Relaxed structures from a DFT study of Mn on Al's site at the Al core of the 30° Shockley partial in AlAs (F-43m)

They can include metastable forms and reference structures, such as a clean host or a free molecule. Learned potentials proposed many of the starting structures, and made any amorphous part.

The defect in the dipole's cell (Al287As288Mn, charge +2, net moment 4 μB), relaxed in r2SCAN:
576
Lattice="21.4726 -19.6914 0.9582 20.3661 19.6914 -0.876 0 0 16.0645" pbc="T T T"
As 12.513 9.412 -0.37
Al 14.848 10.225 -0.257
Al 28.767 10.239 -0.312
As 17.217 6.142 -0.199
As 24.184 6.134 -0.161
Al 19.539 6.953 -0.164
Al 26.489 6.961 -0.215
As 19.512 9.41 -0.188
As 26.463 9.411 -0.231
Al 21.832 10.225 -0.181
As 14.872 12.693 -0.242
As 21.833 12.683 -0.156
Al 17.206 13.508 -0.168
Al 24.147 13.5 -0.183
As 21.943 2.856 -0.073
Al 17.286 3.687 -0.127
Al 24.245 3.68 -0.091
As 17.267 15.973 -0.091
As 24.169 15.958 -0.113
Al 19.606 16.806 -0.063
Al 15.241 0.416 0.046
As 12.996 -0.46 0.127
As 19.766 -0.415 0.064
Al 22.073 0.402 0.059
Al 29.034 0.441 0.08
Al 19.903 -2.87 0.176
Al 13.017 -2.922 0.279
Al 26.907 -2.88 0.261
As 29.34 -6.964 0.397
As 31.699 -3.608 0.41
Al 10.744 -6.305 0.459
Al 31.666 -6.104 0.491
As 10.78 -3.895 0.465
As 8.402 -7.013 0.589
Al 6.103 -2.901 0.702
Al 34.083 -2.874 0.765
As 6.149 -0.429 0.841
Al 3.91 0.443 0.942
As 34.375 -0.448 1.037
As 41.262 -0.421 1.038
Al 38.963 0.415 1.085
As 4.237 2.885 1.193
Mn 32.191 0.634 1.272
Al 6.598 3.682 1.266
Al 34.569 3.798 1.421
As 6.654 6.142 1.371
As 34.605 6.232 1.485
As 32.279 3.058 1.645
Al 9 6.925 1.557
Al 11.344 10.249 1.616
As 11.442 2.817 1.665
As 13.707 6.136 1.714
Al 29.954 7.014 1.666
As 29.941 9.455 1.678
As 9.597 -0.615 1.751
Al 13.765 3.677 1.79
Al 27.697 3.706 1.849
As 27.66 6.158 1.787
Al 16.038 6.953 1.794
Al 23.02 6.951 1.845
As 16.02 9.414 1.764
As 22.991 9.407 1.824
Al 18.348 10.228 1.817
Al 25.303 10.223 1.786
As 18.363 12.69 1.84
As 25.298 12.677 1.809
As 18.459 2.861 1.904
As 25.413 2.857 1.923
Al 20.773 3.679 1.922
As 20.706 6.134 1.853
Al 20.687 13.508 1.861
As 20.738 15.97 1.936
Al 23.059 16.803 1.92
Al 21.082 -15.984 2.146
As 16.31 -0.414 2.109
As 23.263 -0.423 2.073
As 30.157 -0.427 2.14
Al 11.787 0.403 2.054
Al 18.613 0.41 2.07
Al 25.563 0.403 2.061
As 18.762 -16.816 2.173
As 21.145 -13.526 2.232
Al 23.47 -12.71 2.247
As 21.083 -3.69 2.191
Al 16.441 -2.87 2.213
Al 23.398 -2.879 2.203
Al 16.549 -12.666 2.285
As 16.539 -10.218 2.32
As 23.49 -10.249 2.281
Al 18.854 -9.41 2.278
Al 25.818 -9.441 2.329
As 18.827 -6.957 2.267
As 25.808 -6.98 2.307
Al 14.183 -6.161 2.345
Al 21.143 -6.146 2.255
As 14.142 -3.704 2.306
As 28.098 -3.711 2.3
Al 28.134 -6.171 2.381
Al 9.565 -3.015 2.39
Al 30.414 -2.857 2.351
As 30.494 -10.287 2.475
Al 11.895 -9.442 2.456
As 11.882 -6.998 2.49
As 32.835 -6.959 2.526
Al 7.24 -6.205 2.608
Al 35.178 -6.177 2.718
As 7.254 -3.756 2.66
Al 7.499 0.414 2.728
As 35.231 -3.709 2.79
Al 37.583 -2.887 2.879
As 2.836 -0.424 2.957
Al 0.547 0.42 3.004
As 37.77 -0.421 3.073
Al 35.492 0.452 3.063
As 7.82 2.822 3.26
As 35.674 2.897 3.394
Al 33.439 7.006 3.516
Al 10.19 3.586 3.607
Al 31.096 3.808 3.639
As 10.182 6.07 3.594
As 12.512 9.41 3.647
As 31.113 6.237 3.668
Al 12.511 6.932 3.7
Al 28.777 10.249 3.699
As 14.945 2.856 3.838
As 17.211 6.133 3.817
Al 26.494 6.968 3.798
As 19.514 9.409 3.827
As 26.47 9.42 3.784
Al 14.846 10.226 3.761
Al 21.834 10.227 3.834
As 14.868 12.695 3.778
Al 17.202 13.507 3.848
Al 24.162 13.511 3.831
As 21.948 2.857 3.941
As 28.851 2.888 3.865
Al 17.276 3.675 3.892
Al 24.248 3.682 3.922
As 24.19 6.137 3.854
Al 19.536 6.95 3.852
As 21.845 12.689 3.858
As 17.256 15.972 3.925
As 24.217 15.975 3.899
Al 19.591 16.802 3.954
As 22.222 -16.812 4.148
As 19.802 -0.419 4.073
As 26.697 -0.431 4.112
Al 15.087 0.408 4.083
Al 22.099 0.404 4.068
Al 28.962 0.441 4.056
Al 17.624 -15.974 4.195
Al 24.556 -15.985 4.166
Al 19.994 -12.697 4.248
As 17.61 -3.694 4.217
As 24.577 -3.7 4.234
Al 19.916 -2.874 4.191
As 12.75 -0.429 4.19
As 17.675 -13.516 4.28
As 24.626 -13.526 4.258
Al 26.961 -12.717 4.328
As 20.004 -10.239 4.284
Al 15.378 -9.422 4.341
Al 22.326 -9.426 4.285
As 15.355 -6.971 4.337
As 22.307 -6.967 4.271
Al 24.63 -6.161 4.301
Al 17.665 -6.149 4.277
Al 12.959 -2.882 4.299
Al 26.897 -2.888 4.273
As 26.992 -10.252 4.35
As 13.07 -10.25 4.43
As 29.335 -6.967 4.414
As 31.679 -3.626 4.415
Al 29.327 -9.445 4.46
Al 10.689 -6.144 4.482
Al 31.664 -6.12 4.506
As 10.646 -3.656 4.495
As 8.396 -6.992 4.603
Al 6.175 -2.899 4.712
Al 34.042 -2.893 4.785
As 6.434 -0.434 4.807
Al 4.093 0.412 4.927
As 34.303 -0.416 5.074
As 41.201 -0.424 5.061
Al 38.913 0.424 5.107
As 4.267 2.868 5.199
Al 6.617 3.672 5.265
Al 34.596 3.777 5.439
As 6.663 6.136 5.376
As 34.591 6.213 5.511
Al 32.231 0.664 5.56
Al 9.005 6.925 5.567
Al 11.346 10.25 5.633
As 11.399 2.787 5.706
As 32.267 3.042 5.658
As 13.696 6.117 5.734
Al 29.947 7.017 5.688
As 29.939 9.456 5.694
Al 13.742 3.652 5.816
As 27.655 6.161 5.805
Al 16.03 6.941 5.81
As 16.018 9.405 5.777
As 22.99 9.404 5.839
Al 18.347 10.223 5.83
Al 25.302 10.219 5.801
As 25.293 12.671 5.829
As 18.464 2.861 5.917
As 25.405 2.858 5.942
Al 20.777 3.678 5.936
Al 27.687 3.711 5.865
As 20.708 6.133 5.867
Al 23.021 6.949 5.859
As 18.365 12.686 5.851
Al 20.69 13.507 5.871
As 20.745 15.969 5.941
Al 23.066 16.808 5.92
As 16.33 -0.421 6.061
As 23.243 -0.426 6.104
As 30.175 -0.417 6.109
Al 18.626 0.408 6.053
Al 25.534 0.406 6.096
As 18.748 -16.811 6.192
Al 21.073 -15.98 6.164
As 21.141 -13.522 6.249
As 21.079 -3.693 6.214
Al 16.441 -2.876 6.213
Al 23.393 -2.881 6.223
Al 16.541 -12.677 6.304
Al 23.466 -12.701 6.264
As 16.533 -10.227 6.343
As 23.491 -10.242 6.297
Al 18.849 -9.416 6.298
Al 25.82 -9.434 6.348
As 18.822 -6.961 6.289
As 25.814 -6.97 6.324
Al 14.187 -6.167 6.345
Al 21.139 -6.15 6.275
As 14.143 -3.713 6.283
As 28.108 -3.689 6.317
Al 11.661 0.389 6.272
Al 11.894 -9.448 6.437
As 11.883 -7.006 6.436
Al 28.143 -6.16 6.399
Al 30.441 -2.881 6.376
As 30.496 -10.287 6.49
As 32.835 -6.958 6.545
Al 7.235 -6.216 6.635
Al 9.538 -3.012 6.627
Al 35.175 -6.165 6.734
As 7.232 -3.771 6.713
As 35.218 -3.686 6.811
Al 37.579 -2.888 6.897
As 2.864 -0.416 6.9
Al 7.371 0.439 6.948
Al 0.568 0.422 6.969
As 37.733 -0.42 7.1
Al 35.454 0.464 7.167
As 9.543 -0.606 7.25
As 7.783 2.857 7.296
As 35.665 2.905 7.435
Al 33.433 7.022 7.541
Al 10.168 3.605 7.636
As 10.175 6.083 7.613
Al 31.09 3.79 7.705
As 31.117 6.225 7.679
Al 12.509 6.935 7.716
As 12.513 9.412 7.663
Al 28.767 10.238 7.715
As 17.218 6.14 7.832
Al 26.487 6.961 7.82
As 19.513 9.409 7.843
As 26.462 9.411 7.802
Al 14.849 10.225 7.772
Al 21.832 10.224 7.85
As 14.874 12.695 7.784
Al 24.148 13.499 7.847
As 14.968 2.857 7.851
As 28.842 2.894 7.881
Al 17.287 3.685 7.904
Al 24.245 3.681 7.944
As 24.183 6.134 7.872
Al 19.54 6.952 7.867
As 21.834 12.682 7.874
Al 17.21 13.506 7.86
As 17.272 15.971 7.931
As 24.171 15.957 7.916
As 21.943 2.855 7.961
Al 19.61 16.805 7.963
As 19.764 -0.416 8.096
As 26.725 -0.425 8.114
Al 15.242 0.416 8.078
Al 22.07 0.401 8.093
Al 28.994 0.459 8.087
As 22.231 -16.812 8.153
Al 17.624 -15.973 8.219
Al 24.565 -15.985 8.169
As 17.592 -3.688 8.235
As 24.581 -3.697 8.249
Al 19.903 -2.871 8.208
As 12.997 -0.461 8.159
As 17.673 -13.517 8.299
As 24.63 -13.527 8.265
Al 19.993 -12.698 8.266
Al 26.967 -12.725 8.338
As 20.006 -10.24 8.3
Al 22.327 -9.426 8.303
As 22.311 -6.967 8.288
Al 24.633 -6.158 8.318
Al 17.654 -6.145 8.295
Al 13.017 -2.923 8.31
Al 26.901 -2.883 8.294
As 26.995 -10.257 8.364
As 13.05 -10.222 8.448
Al 15.368 -9.415 8.359
As 15.34 -6.962 8.356
As 29.337 -6.965 8.431
As 31.686 -3.62 8.446
Al 29.329 -9.446 8.475
Al 10.744 -6.306 8.49
Al 31.666 -6.118 8.526
As 10.78 -3.896 8.497
As 8.402 -7.014 8.618
Al 6.104 -2.9 8.732
Al 34.046 -2.859 8.824
As 6.152 -0.429 8.869
Al 3.915 0.444 8.968
As 34.231 -0.387 9.15
As 41.26 -0.42 9.057
Al 38.963 0.419 9.1
As 4.239 2.886 9.223
Al 6.6 3.683 9.297
As 6.655 6.143 9.403
Al 34.575 3.783 9.481
As 34.592 6.218 9.527
Al 9.001 6.926 9.59
Al 11.347 10.248 9.65
As 11.442 2.817 9.697
As 32.257 3.048 9.704
As 13.708 6.135 9.746
Al 29.945 7.023 9.699
As 29.938 9.462 9.707
As 9.597 -0.614 9.782
Al 13.765 3.676 9.822
As 27.657 6.157 9.822
Al 16.039 6.951 9.825
As 16.022 9.412 9.792
Al 18.35 10.226 9.847
Al 25.302 10.224 9.818
As 25.297 12.678 9.841
As 18.459 2.861 9.937
Al 27.697 3.706 9.904
As 20.705 6.134 9.885
Al 23.019 6.952 9.879
As 22.99 9.407 9.856
As 18.365 12.688 9.869
Al 20.689 13.507 9.89
Al 23.062 16.803 9.949
As 25.412 2.859 9.96
Al 20.773 3.679 9.956
As 20.742 15.969 9.963
As 16.31 -0.414 10.142
As 23.257 -0.424 10.109
As 30.125 -0.425 10.126
Al 11.788 0.403 10.086
Al 18.613 0.41 10.103
Al 25.553 0.407 10.105
As 18.761 -16.814 10.203
Al 21.084 -15.982 10.175
As 21.082 -3.691 10.225
Al 16.441 -2.87 10.246
Al 23.396 -2.879 10.239
Al 32.268 0.678 10.157
As 21.145 -13.524 10.263
Al 16.541 -12.674 10.322
Al 23.471 -12.707 10.279
As 23.492 -10.246 10.313
Al 18.851 -9.415 10.311
As 18.824 -6.96 10.299
As 25.812 -6.973 10.34
Al 21.141 -6.148 10.288
As 14.142 -3.704 10.338
As 28.102 -3.694 10.337
As 16.534 -10.225 10.354
Al 25.82 -9.437 10.362
Al 14.183 -6.161 10.378
Al 28.14 -6.162 10.416
Al 9.564 -3.014 10.422
Al 30.428 -2.872 10.398
As 30.496 -10.286 10.508
Al 11.895 -9.442 10.489
As 11.881 -6.998 10.522
As 32.84 -6.959 10.56
Al 7.238 -6.203 10.637
Al 35.184 -6.177 10.743
As 7.253 -3.754 10.691
As 35.243 -3.706 10.811
Al 7.499 0.414 10.76
Al 37.601 -2.895 10.906
As 2.845 -0.424 10.981
Al 0.559 0.423 11.021
As 37.819 -0.434 11.092
Al 35.55 0.418 11.14
As 7.82 2.822 11.292
As 35.686 2.878 11.439
Al 10.19 3.586 11.639
As 10.182 6.07 11.627
Al 33.439 7.013 11.561
Al 31.109 3.852 11.73
As 31.107 6.272 11.698
Al 12.511 6.931 11.732
As 12.513 9.409 11.68
Al 28.773 10.257 11.728
As 17.211 6.134 11.85
Al 26.492 6.968 11.835
As 26.469 9.421 11.817
Al 14.849 10.221 11.789
As 14.873 12.688 11.801
As 14.945 2.856 11.87
As 28.871 2.883 11.905
Al 17.275 3.676 11.925
As 24.188 6.139 11.887
Al 19.535 6.951 11.885
As 19.513 9.41 11.86
Al 21.833 10.229 11.867
As 21.844 12.69 11.891
Al 17.207 13.501 11.879
Al 24.161 13.512 11.864
As 24.215 15.976 11.932
As 21.948 2.858 11.975
Al 24.249 3.684 11.96
As 17.267 15.964 11.954
Al 19.599 16.8 11.982
As 19.801 -0.418 12.107
As 26.704 -0.427 12.143
Al 15.086 0.409 12.115
Al 22.097 0.405 12.104
Al 28.977 0.427 12.132
As 22.226 -16.81 12.176
Al 17.63 -15.974 12.229
Al 24.559 -15.982 12.196
As 17.61 -3.694 12.25
Al 19.916 -2.873 12.224
As 12.749 -0.428 12.223
As 17.676 -13.517 12.313
As 24.629 -13.524 12.289
Al 19.996 -12.697 12.281
As 20.005 -10.238 12.316
Al 22.327 -9.425 12.318
As 22.309 -6.965 12.304
Al 24.633 -6.158 12.335
Al 17.665 -6.148 12.31
As 24.58 -3.698 12.267
Al 12.959 -2.881 12.331
Al 26.9 -2.882 12.317
Al 26.963 -12.714 12.36
As 26.995 -10.248 12.382
Al 15.38 -9.419 12.375
As 15.356 -6.969 12.369
As 29.342 -6.959 12.446
As 13.072 -10.243 12.464
Al 29.33 -9.44 12.492
Al 10.688 -6.142 12.514
Al 31.672 -6.113 12.539
As 10.645 -3.654 12.527
As 31.7 -3.614 12.453
As 8.393 -6.986 12.634
Al 6.173 -2.899 12.745
Al 34.077 -2.888 12.817
As 6.432 -0.434 12.839
Al 4.091 0.412 12.959
As 34.396 -0.438 13.14
As 41.239 -0.428 13.082
Al 38.964 0.426 13.124
Al 32.256 0.683 13.153
As 4.266 2.868 13.231
Al 6.616 3.672 13.297
As 6.663 6.136 13.407
Al 34.596 3.775 13.478
As 34.599 6.214 13.545
Al 9.005 6.925 13.599
As 11.398 2.787 13.738
As 32.284 3.037 13.697
Al 29.937 7.041 13.719
As 29.935 9.475 13.723
Al 11.346 10.252 13.665
Al 13.741 3.652 13.848
As 13.695 6.117 13.767
As 27.656 6.157 13.837
Al 16.03 6.942 13.843
As 16.017 9.406 13.81
Al 25.301 10.221 13.834
As 18.463 2.862 13.95
Al 27.701 3.703 13.906
As 20.707 6.135 13.9
Al 23.02 6.951 13.893
As 22.99 9.406 13.872
Al 18.346 10.223 13.864
As 18.364 12.686 13.887
As 25.292 12.673 13.862
Al 20.688 13.508 13.906
As 25.413 2.86 13.975
Al 20.776 3.68 13.969
As 20.742 15.97 13.977
Al 23.064 16.809 13.955
As 16.329 -0.42 14.094
As 23.248 -0.424 14.136
As 30.275 -0.37 14.141
Al 18.625 0.41 14.087
Al 25.542 0.408 14.131
As 18.76 -16.808 14.22
Al 21.081 -15.977 14.194
As 21.081 -3.691 14.246
Al 16.441 -2.874 14.245
As 21.146 -13.519 14.28
Al 16.544 -12.674 14.338
Al 23.47 -12.698 14.296
As 23.495 -10.238 14.329
Al 18.852 -9.414 14.33
As 18.824 -6.959 14.321
Al 21.141 -6.148 14.307
As 14.143 -3.71 14.315
As 28.128 -3.675 14.35
Al 23.394 -2.879 14.257
Al 11.66 0.389 14.305
As 16.536 -10.224 14.375
Al 25.824 -9.429 14.38
As 25.821 -6.963 14.356
Al 14.187 -6.164 14.377
Al 28.151 -6.147 14.432
Al 30.46 -2.837 14.406
As 30.497 -10.287 14.521
Al 11.894 -9.441 14.47
As 11.884 -7 14.467
As 32.837 -6.956 14.577
Al 7.234 -6.216 14.668
As 7.231 -3.771 14.747
Al 9.537 -3.011 14.66
Al 35.184 -6.181 14.759
As 35.243 -3.717 14.828
Al 37.595 -2.889 14.926
As 2.866 -0.416 14.936
Al 0.57 0.422 15.008
Al 7.367 0.438 14.983
As 37.823 -0.428 15.108
Al 35.555 0.44 15.185
As 9.541 -0.606 15.284
As 7.781 2.857 15.329
As 35.685 2.894 15.46
As 10.174 6.083 15.645
Al 33.434 7.032 15.569
Al 10.167 3.604 15.669
Al 31.116 3.817 15.744
As 31.114 6.25 15.693
Al 12.508 6.935 15.748
As 14.968 2.858 15.883
As 28.867 2.888 15.914
As 26.747 -0.422 16.135
As 22.231 -16.811 16.187
Al 17.629 -15.973 16.249
Al 24.565 -15.986 16.202
As 17.682 -13.515 16.33
As 24.631 -13.527 16.297
Al 19.998 -12.696 16.298
As 20.009 -10.238 16.332
Al 22.33 -9.424 16.335
As 22.313 -6.965 16.319
Al 24.636 -6.155 16.349
Al 17.655 -6.142 16.327
As 17.593 -3.686 16.267
As 24.586 -3.695 16.279
Al 26.967 -12.725 16.37
As 26.996 -10.256 16.396
Al 15.371 -9.41 16.39
As 15.342 -6.958 16.388
As 13.053 -10.213 16.477
Al 29.33 -9.444 16.506
